DFT results

## CsHSe [Ama2]
RS-DDH results
calculated smallest direct gap: 4.812 eV

## La3YS6 [P3m1], -1% isotropic strain within the (11-20) plane
r2SCAN results
lattice constant a: 4.565 Å
lattice constant c: 14.17 Å
density: 4.485 g/cm³
mean distance to the nearest neighbour: 2.823 Å
shortest distance from S to its first shell of neighbours: 2.711 Å
longest distance from S to its first shell of neighbours: 3.701 Å

## MgHf3N [Pm-3m]
N12 results
bulk modulus: 150 GPa

## Nb3Fe [Fm-3m], on the lattice of Nb3Ru
PBEsol results
remark: without LO-TO splitting
highest zone-center phonon frequency: 221 cm-1